Simulation summary

SrGaH₅ (F4̄3m); PBEsol; heat of formation: -0.24 eV per atom
Hf₂CrIn (P4/mmm), +0.8% uniaxial strain along [100]; PBEsol (remark: doubtful: differences from other cells or methods may come from unequal k-meshes, smearings or other settings; without LO-TO splitting); highest optical phonon frequency at Γ: 206 cm-1
CsRbTe (P4/nmm), -3% biaxial strain in the (001) plane; r2SCAN; ε_s: 5.5
WZr₂S₃Se₃ (P3m1); r2SCAN+rVV10 (remark: without LO-TO splitting); highest optical phonon frequency at Γ: 348 cm-1
ordered W₀.₅Mo₀.₅Al (Pm); HSE06 (remark: doubtful: it includes the strain energy of another functional's geometry); heat of formation: -0.09 eV per atom
Rb2NaScCl6 (Fm-3m), on the lattice of Rb2NaAlCl6; HSE06; absorption edge at α = 10 μm⁻¹: 5.939 eV; reflectivity R(λ = 589 nm): 6.882 %; n at 589 nm: 1.711; optical constant k at λ = 589 nm: 0.000; n at 193 nm: 1.954; optical constant k at λ = 193 nm: 0.749
AlB₂N₂P (I4̄m2), -1.5% uniaxial strain along [110]; r2SCAN; ⟨ε_⊥⟩: 0.383 %
Ti2Nb4CN5 (P3m1); PBEsol; magnetic moment: 0.05 Bohr magnetons per atom
HfZrCSe (R3m); HSEsol+SOC; volume: 15.6 Å³ per atom
Hg4Zn2S3Se3 (P3m1), -1.5% biaxial strain in the (0001) plane; r2SCAN; strain-induced change in total energy: 3.176 meV per atom; average in-plane stress (tensile positive): -1.348 GPa
GeSi₂ (P2/m); PBEsol; volume: 20.9 Å³ per atom
CaInN (P4/nmm); r2SCAN (remark: without LO-TO splitting); highest optical phonon frequency at Γ: 647 cm-1
BaAuSi₂Ge (I4mm); SevenNet-0 (machine-learned potential); heat of formation: -0.39 eV per atom
MgCu₂S₂Se (I4̄m2); HSE06; computed band gap: 0.00 eV
Hf₄Nb₄Ni₃Pd (I4mm); HSE06 (remark: doubtful: it includes the strain energy of another functional's geometry); formation energy referenced to the P4/nmm phases of HfNbPd and HfNbNi: 9.164 meV per atom
Rb₂Sc₂F₄Br₃Cl (I4mm), -4.5% biaxial strain in the (001) plane; LDA; strain-induced change in total energy: 49.42 meV per atom; average in-plane stress (tensile positive): -8.154 GPa
In₅Sb₃Te₃ (Pmm2); r2SCAN; volume: 36.7 Å³ per atom
Cd₂HfO₄ (C2/m), +2.25% biaxial strain in the (001) plane; optB88-vdW; computed direct gap E_g,dir: 1.663 eV
TiOs₂Sn (Fm3̄m); HISS; bulk modulus B: 284 GPa
CdZn₂HgSeTe₃ (Cm), +2% biaxial strain in the (001) plane; LDA (remark: without LO-TO splitting); highest optical phonon frequency at Γ: 186 cm-1
LaRu₂GeP (I4mm), +2% biaxial strain in the (001) plane; mBEEF; mean density of states in a window of roughly ±0.2 eV centred on E_F: 0.392 states/eV per atom; strain-induced change in total energy: 12.87 meV per atom; average in-plane stress (tensile positive): 5.798 GPa
POFCl2 (P21/c), at 4 GPa; GW (G₀W₀@HSE06); computed band gap: 9.28 eV
YRhC₂ (Amm2), +2% uniaxial strain along [010], other dimensions held; OFR2; mean density of states in a window of roughly ±0.2 eV centred on E_F: 0.197 states/eV per atom; strain-induced change in total energy: 5.384 meV per atom; axial stress under uniaxial loading (tensile positive): 6.899 GPa
La2AlSi2 (Immm), on the lattice of La2InSi2; PBEsol; electron-phonon coupling strength λ: 0.950; 300 K electron mean free path: 3.128 nm
ZnAlPS (R3m), +2% biaxial strain in the (10-10) plane; r2SCAN; strain-induced change in total energy: 7.759 meV per atom; average in-plane stress (tensile positive): 3.124 GPa
PbSnSeS (Pmm2), +1% biaxial strain in the (100) plane; AM05; strain-induced change in total energy: 1.381 meV per atom; average in-plane stress (tensile positive): 0.858 GPa
Zr₂S (P3̄m1); PBEsol; C13: 96.24 GPa; C33: 224.2 GPa; C44: 60.83 GPa; isotropic Poisson ratio (VRH): 0.339; v_L (polycrystal): 5.592 km/s; polycrystalline transverse sound velocity: 2.759 km/s
N₂Te₃O (Cc); HLE17; mean density of states in a window of roughly ±0.4 eV centred on E_F: 0.244 states/eV per atom
ScInS₂ (R3m); SG4 (remark: without LO-TO splitting); highest optical phonon frequency at Γ: 320 cm-1
Cu₂SiSe₃ (Cmc2₁); r2SCAN+D4; heat of formation: -0.34 eV per atom
CsInI2 (C2/c); BLYP (remark: doubtful: it includes the strain energy of another functional's geometry); heat of formation: -1.16 eV per atom
B₃N₂As (P3m1), at 4 GPa; TASK; computed band gap: 0.00 eV